Simulation summary

We ran r2SCAN on HfSi2 (space group P4/nmm) and found that its calculated density is 7.82 g/cc, its E_compound − E_competing phases is 339 meV atom⁻¹, its atomization energy per atom is 5.47 eV/atom and its D(EF) is 0.37 per eV per atom. When HfSi2 (C49, Cmcm) is measured, the density is 8.03 g/cm³.
When the (104) surface of SmRh2Ge2 (space group I4/mmm) is calculated with r2SCAN, the γ_surf is 1.38 J/m².